{"compound": "calcium-intercalated graphite (C6Ca)", "expt.": "superconducting temperature = 11.5 K", "method": "isotropic Eliashberg theory in PBEsol", "superconducting temperature by isotropic Eliashberg theory [K]": 10.3}
{"compound": "ordered Ga0.5Al0.5", "space_group": "P6_3/mmc, hexagonal", "method": "isotropic Eliashberg theory in PBEsol", "superconducting temperature by isotropic Eliashberg theory [K]": 4.2}